{"formula": "4H-SiC", "sg": "P63mc", "case": "interstitial Rh, 4H polytype, charge +3, atom: Rh with 6 C at 2.16 to 2.20 Å and 6 Si at 2.18 to 2.67 Å, part of the defect", "xc": "r²SCAN", "ground-state q_Bader(Rh) [e]": 0.06}